{"formula": "H2F4O", "sg": "No. 8", "xc": "the Bethe-Salpeter equation for an X-ray absorption spectrum (on r2SCAN's bands)", "σ_abs at the first O K-edge XAS peak (BSE) [Mb]": 10.834}
{"formula": "HOF", "sg": "No. 19", "xc": "the Bethe-Salpeter equation for an X-ray absorption spectrum (on r2SCAN's bands)", "σ_abs at the first O K-edge XAS peak (BSE) [Mb]": 7.198}
{"formula": "NOClF2", "sg": "No. 6", "case": "element: O", "xc": "the Bethe-Salpeter equation for an X-ray absorption spectrum (on r2SCAN's bands)", "σ_abs at the first O K-edge XAS peak (BSE) [Mb]": 9.194}
{"formula": "H2SeO4", "sg": "No. 81", "xc": "the Bethe-Salpeter equation for an X-ray absorption spectrum (on r2SCAN's bands)", "σ_abs at the first O K-edge XAS peak (BSE) [Mb]": 3.494}
{"formula": "H3B3O3", "sg": "No. 146", "xc": "the Bethe-Salpeter equation for an X-ray absorption spectrum (on r2SCAN's bands)", "σ_abs at the first O K-edge XAS peak (BSE) [Mb]": 2.439}